First-principles data

r²SCAN run on InGaZnO4 in the amorphous phase, Ga atom (bonded to 6 O at 1.94 to 2.18 Å), no defects, quench #7 (remark: such values missed their lab check; a learned potential made the glass) finished: ⁷¹Ga C_Q = 13.1 MHz, EFG asymmetry parameter η = 0.73
HSE06 on r²SCAN geometries run on amorphous InGaO_x (In/Ga = 1/1), Ga atom (bonded to 4 O; 3.54 Å from the defect) at an O vacancy (charge 0; the missing O was bonded to 2 In and 1 Ga; nearest metals In at 1.8 Å, In at 2.3 Å, Ga at 3.0 Å, Ga at 3.1 Å and Ga at 3.3 Å) (remark: such values missed their lab check; a learned potential made the glass) finished: ⁷¹Ga C_Q = -18.5 MHz
r²SCAN run on amorphous oxide with a metal composition of In:Ga:Zn = 1:3:2, Ga atom (bonded to 4 O; 3.06 Å from the defect) at interstitial H (charge -1; as H on metal; nearest metals Ga at 1.5 Å, Zn at 2.6 Å, Ga at 3.0 Å, Ga at 3.0 Å and Ga at 3.1 Å) (remark: such values missed their lab check; a learned potential made the glass; usually not the lowest form at this charge) finished: ⁷¹Ga C_Q = 18.3 MHz, EFG asymmetry parameter η = 0.73
LAK on r²SCAN geometries run on Ga2O3 in the amorphous phase, Ga atom (bonded to 5 O; 3.51 Å from the defect) at an O vacancy (charge 0; the missing O was bonded to 3 Ga; nearest metals Ga at 1.5 Å, Ga at 1.7 Å, Ga at 2.0 Å, Ga at 2.8 Å and Ga at 3.1 Å) (remark: such values missed their lab check; a learned potential made the glass) finished: ⁷¹Ga C_Q = 22.7 MHz